Computed values

| Crystal | Symmetry | Case | Theory | Remark | Result |
|---|---|---|---|---|---|
| L12 Ni₃Sn | #221 | neutral Ni-site vacancy, Ni-rich | DFT-r2SCAN | - | formation enthalpy 0.99 eV |
| rhombohedral YbMo₆S₈ | #148 | (10-11) facet, terminated by half a plane of Yb over S | DFT-r2SCAN | - | outward displacement of the outermost Yb atoms relative to the slab centre -1.63 Å |
| monoclinic CaV₂O₆ | #12 | vanadium self-interstitial | DFT-HSE06 | - | ε(1-/0) − Ev 3.19 eV; Ec − ε(1-/0) 1.31 eV |
| orthorhombic PtGe₂ | #58 | single arsenic impurity atom | DFT-r2SCAN | it replaces Ge; with a chemical potential of 0.0 eV for the replaced atom | heat of solution ΔH_sol from the pure element -0.22 eV |